Q: What does PET-OMat-S (machine-learned potential) give for tetragonal Ti$_5$WZn$_2$ (#139)?
A: The cell volume per atom is 16.2 A^3/atom.

Q: What does SCAN+rVV10 give for cubic CMg$_2$Rh$_6$ (#225)?
A: The cell volume per atom is 13.2 A^3/atom.

Q: What does LDA give for TiMoGe2Si2 (Amm2) (-1% uniaxial strain along [001])?
A: The cell volume per atom is 14.0 A^3/atom.

Task: estimate the LDA result for infinite-layer SrCuO2 (P4/mmm).
Answer: cell volume per atom 12.5 A^3/atom

Q: What does PBEsol give for Na2Cu2HfTe4 (C2/m)?
A: The cell volume per atom is 24.8 A^3/atom.

Q: What does HSE06+D3 give for rhombohedral Br$_6$In$_2$Pb (#146)?
A: The cell volume per atom is 38.8 A^3/atom.

Q: What does HSE06 give for tetragonal Ag$_2$S$_2$Sr (#141)?
A: The cell volume per atom is 24.3 A^3/atom.

Task: estimate the r²SCAN result for tetragonal C$_5$PbSi$_4$ (#82).
Answer: cell volume per atom 11.6 A^3/atom